DFT results

WNiP (space group P31m), C substituting for P (3-fold site), 1 in 9
functional: DFT (PBEsol)
average DOS within approximately ±0.4 eV of the Fermi level: 0.555 states/eV per atom

RhPt (space group I41/amd), neutral Pt-on-Rh antisite, 32-atom cell, Pt-rich
functional: mBEEF
remark: doubtful: it includes the strain energy of another functional's geometry
defect formation energy: -0.1 eV

CoMn5 (space group Cmmm)
functional: PBEsol+DMFT
maximum dynamically screened moment of a d shell in the paramagnetic state: 0.828 μ_B
max. instantaneous d moment: 2.217 μ_B
quasiparticle mass enhancement factor m*/m_b: 1.978

Hf2O8SiTi (space group Cmm2), neutral missing oxygen atom (V_O) (site 3 of 4), 24-atom host supercell, chemical potentials taken from the elemental phases
functional: r2SCAN meta-GGA
remark: doubtful
defect formation energy: 6.1 eV

Rh5Cu (space group P4/mmm)
functional: SevenNet-0 (machine-learned potential)
formation enthalpy: 0.0 eV atom⁻¹

Au2In2Sn (space group P21/m), (010) surface, 7.1 Å thin film
functional: BEEF-vdW
E_vac − E_F: 4.5 eV

In5Ni (space group I4/mcm), neutral missing nickel atom (V_Ni), In-rich limit, 24-atom supercell
functional: PET-OMat-S (machine-learned potential)
defect formation energy: 0.4 eV

Ba2BrP7 (space group P21/m), neutral missing phosphorus atom (V_P) (site 3 of 5), 40-atom host supercell, chemical potentials taken from the elemental phases
functional: r2SCAN meta-GGA
defect formation energy: 2.5 eV

Sc7Y3, thin (100)-oriented layer, slab thickness ca. 8 Å, Miller indices {110} in the underlying cubic lattice, Zr substitution at the outermost Sc positions
functional: DFT (PBEsol)
average DOS within approximately ±0.2 eV of the Fermi level: 1.766 states/eV per atom

Ag2MnS4Si (space group I-42m)
functional: HSE06 hybrid DFT
volumetric mass density: 4.070 g/cm^3
average nearest-neighbor distance: 2.285 Å
a: 5.461 Å
c lattice constant: 11.69 Å
avg. distance from Ag to its 4 NNs: 2.560 Å

AlNTi2 (space group P63/mmc)
functional: DFT (PBEsol)
volume per atom: 13 Å3/atom

S2Se2VW (space group P3m1), neutral missing sulfur atom (Va_S) (site 3 of 4), 36 atoms per supercell
functional: r2SCAN meta-GGA
average DOS within approximately ±0.4 eV of the Fermi level: 0.206 states/eV per atom
spin polarisation near the Fermi level: -0.28 %
M_tot per cell: 7.86 μ_B
largest on-site spin moment: 1.635 μ_B

Ca2CrN3 (space group P-1), (100) surface, 9.4 Å thin film
functional: HISS
conduction band minimum below the vacuum level: 1.2 eV

AgCuSn (space group I4/mmm), (100) surface, 8.2 Å thin film
functional: DFT (PBEsol)
theoretical bandgap energy: 0.0 eV

Ca3Ni4Sn4 (space group I-43m), neutral Ca-on-Sn antisite, 33-atom cell
functional: vdW-DF-C09
average DOS within approximately ±0.4 eV of the Fermi level: 0.629 states/eV per atom

VPd (space group Pnma), (110) surface, 9.8 Å film
functional: DFT (PBEsol)
remark: doubtful
surface energy σ: 2.4 J m⁻²